Simulation summary

Cs2MnCl4 [I4/mmm, No. 139] | r²SCAN+U+rVV10 | shear modulus G 8 GPa | Young's modulus E 22 GPa
TlAuBr4 [C2/c, No. 15] | r²SCAN+rVV10 | shear modulus G 6 GPa | Young's modulus E 16 GPa
ZnMn4S8 [R-3m, No. 166] | r2SCAN | shear modulus G 30 GPa | Young's modulus E 76 GPa
Ba5(BO3)3(CN) [C2221, No. 20] | r2SCAN | shear modulus G 22 GPa | Young's modulus E 60 GPa
BaSnP [P4/nmm, No. 129] | r²SCAN+rVV10 | shear modulus G 16 GPa | Young's modulus E 43 GPa
MgTi4N5 [Immm, No. 71] | r2SCAN | shear modulus G 201 GPa | Young's modulus E 482 GPa
KPtIn3 [Pnma, No. 62] | r²SCAN+rVV10 | shear modulus G 21 GPa | Young's modulus E 56 GPa
Ti3V2Ge3 [P63/mcm, No. 193] | r²SCAN+rVV10 | shear modulus G 92 GPa | Young's modulus E 229 GPa
SrBi2O6 [P-31m, No. 162] | PBEsol | shear modulus G 36 GPa | Young's modulus E 93 GPa
WIr31 [Pm-3m, No. 221] | r2SCAN | shear modulus G 236 GPa | Young's modulus E 585 GPa
Ca3BiMn4O12 [Pm, No. 6] | r2SCAN | shear modulus G 91 GPa | Young's modulus E 236 GPa
CdIn2SnN4 [I-42m, No. 121] | r2SCAN | shear modulus G 52 GPa | Young's modulus E 139 GPa
Ba2GaN [Pnma, No. 62] | r2SCAN | shear modulus G 19 GPa | Young's modulus E 48 GPa
In2GeSe4 [C2/m, No. 12] | r²SCAN+rVV10 | shear modulus G 25 GPa | Young's modulus E 64 GPa
YCuSn2 [P4/nmm] | r2SCAN | shear modulus G 38 GPa | Young's modulus E 96 GPa
Sr3HgV12O32 [C2/m, No. 12] | r²SCAN+U | shear modulus G 19 GPa | Young's modulus E 51 GPa
RbGdMo2O8 [Pbcn, No. 60] | r2SCAN | shear modulus G 15 GPa | Young's modulus E 40 GPa
GdZnAlGe2 [P3m1, No. 156] | r²SCAN+rVV10 | shear modulus G 46 GPa | Young's modulus E 116 GPa
Y2HfCu4Ge4 [Immm, No. 71] | r2SCAN | shear modulus G 76 GPa | Young's modulus E 189 GPa
Rb2US4 [I4/mmm] | r²SCAN+rVV10 | shear modulus G 14 GPa | Young's modulus E 37 GPa
Ca2Rh2Sb [C2/c, No. 15] | r2SCAN | shear modulus G 34 GPa | Young's modulus E 88 GPa
NbNi12Ga3 [P4/mmm, No. 123] | r2SCAN | shear modulus G 97 GPa | Young's modulus E 252 GPa
Sc5TeSe5 [C2/m, No. 12] | r2SCAN | shear modulus G 44 GPa | Young's modulus E 109 GPa
Sr2BiV3O11 [P-1, No. 2] | r2SCAN | shear modulus G 30 GPa | Young's modulus E 79 GPa